Simulation summary

1. GaIn3N5Sc (R3m, no. 160), point defect V_N[0] (next to 3 In and 1 Sc), 30-atom cell, from the pure elements: PET-OMat-S (machine-learned potential) energy of formation 1.11 eV
2. Fe5Pt4Pd (C2/m), neutral Pt-on-Fe antisite (site 2 of 3), 30-atom cell, from the pure elements: PET-OMat-S (machine-learned potential) energy of formation 0.05 eV
3. Ga6AlAs7 (R3), neutral As vacancy (site 1 of 3), 42-atom cell, from the pure elements: DFT-r2SCAN (remark: doubtful) energy of formation 3.95 eV
4. Bi4La2Rh (P-4m2, no. 115), point defect V_Bi[0] (site 1 of 3), 28-atom cell, from the pure elements: DFT-PBEsol energy of formation 1.13 eV
5. As2In4NSb (R3m, no. 160), point defect V_In[0] (next to 3 As and 1 Sb), 32-atom cell, from the pure elements: BEEF-vdW (remark: doubtful: it includes the strain energy of another functional's geometry) energy of formation 1.18 eV
6. Ga3In5Te8 (I4/mmm, no. 139), point defect V_In[0] (site 1 of 2), 32-atom cell, from the pure elements: DFT-HSE06 (remark: doubtful: it includes the strain energy of another functional's geometry) energy of formation 0.45 eV
7. Ge5Si4Sn (Imm2, no. 44), point defect Sn_Ge[0] (site 5 of 5), 30-atom cell, from the pure elements: PET-MAD-S 1.6 (machine-learned potential) energy of formation 0.33 eV
8. Pb3Sn2S3Se2 (Cm), neutral S-on-Se antisite (next to 3 Pb and 3 Sn), 30-atom cell, from the pure elements: WC (remark: doubtful: it includes the strain energy of another functional's geometry) energy of formation 0.05 eV
9. CeNiZn (P-62m, no. 189), point defect V_Ni[0] (9-fold site), 27-atom cell, from the pure elements: DFT-PBEsol energy of formation 1.25 eV
10. Pd9Ta2Te (P4/mmm, no. 123), point defect O_i[0], 24-atom cell, from the pure elements: DFT-r2SCAN energy of formation -0.95 eV
11. Sc4TiAl3 (P4/mmm), neutral Ti vacancy, 32-atom cell, from the pure elements: DFT-PBEsol energy of formation 0.22 eV
12. InAl2BP4 (Pm), neutral P vacancy (site 4 of 4), 32-atom cell, from the pure elements: r2SCAN+SOC (remark: doubtful: it includes the strain energy of another functional's geometry) energy of formation 2.04 eV
13. B2CaLaNi6Pt2 (P6/mmm, no. 191), point defect La_Pt[0], 36-atom cell, from the pure elements: DFT-PBEsol energy of formation 0.96 eV
14. P2Rh2Sr (P3221, no. 154), point defect V_Rh[0] (site 1 of 2), 30-atom cell, from the pure elements: DFT-PBEsol energy of formation 2.92 eV
15. Cu3Mg2Pd3 (Pmmm, no. 47), point defect Cu_Mg[0], 32-atom cell, from the pure elements: PET-OMAD-S (machine-learned potential) energy of formation 1.10 eV
16. Cu2K3O4 (Cmcm, no. 63), point defect V_K[0] (6-fold site), 36-atom cell, from the pure elements: DFT-PBEsol energy of formation 1.82 eV
17. Rb2Se5Si2 (C2/c, no. 15), point defect V_Se[0] (site 6 of 6), 36-atom cell, from the pure elements: DFT-HSE06 energy of formation 1.46 eV
18. Ca2Pt7ZnP3 (I-4m2), neutral P vacancy (4-fold site), 26-atom cell, from the pure elements: DFT-HSE06 (remark: doubtful: it includes the strain energy of another functional's geometry) energy of formation 2.87 eV
19. NbCo4Cu (F-43m), neutral Co-on-Nb antisite, 24-atom cell, from the pure elements: PET-OMat-S (machine-learned potential) energy of formation 1.85 eV
20. AuBaLaTe3 (P21/m, no. 11), point defect Li_i[0], 24-atom cell, from the pure elements: DFT-r2SCAN (remark: doubtful: it includes the strain energy of another functional's geometry) energy of formation -0.70 eV
21. La2Pd9Zr (P4/mmm, no. 123), point defect Zr_La[0], 24-atom cell, from the pure elements: r2SCAN+rVV10 (remark: doubtful: it includes the strain energy of another functional's geometry) energy of formation 0.16 eV
22. MoPdSe6Zr (Cm, no. 8), point defect V_Se[0] (site 5 of 6), 27-atom cell, from the pure elements: PET-MAD-S 1.6 (machine-learned potential) (remark: doubtful: it includes the strain energy of another functional's geometry) energy of formation 1.62 eV
23. Ag2Ba4Ga (R-3m, no. 166), point defect V_Ba[0] (13-fold site), 28-atom cell, from the pure elements: MACE-MPA-0 (machine-learned potential) energy of formation 1.44 eV
24. half-Heusler BiGdNi, point defect Ni_Bi[0], 24-atom cell, from the pure elements: DFT-r2SCAN (remark: doubtful: it includes the strain energy of another functional's geometry) energy of formation 3.37 eV